First-principles data

According to DFT (r2SCAN), H at a vacancy trap on the Ta sublattice of TiTaN2 (space group I4_1/amd) (1 N adjacent to H, one Ti atom relocated from its regular position to one of the Ta sites) (remark: the real crystal is probably full of vacancies, unlike this ideal one) has a shortest hydrogen-nitrogen distance of 1.03 angstrom and a distance from H to the nearest ideal Ti lattice site (vacant) of 1.08 angstrom.